| compound | symmetry | theory | remark | maximum zone-center phonon frequency (no LO-TO splitting) [cm^-1] |
|---|---|---|---|---|
| potassium sodium magnesium arsenide (KNaMg$_{2}$As$_{2}$) | P4mm | DFT (PBEsol) | without LO-TO splitting | 300 |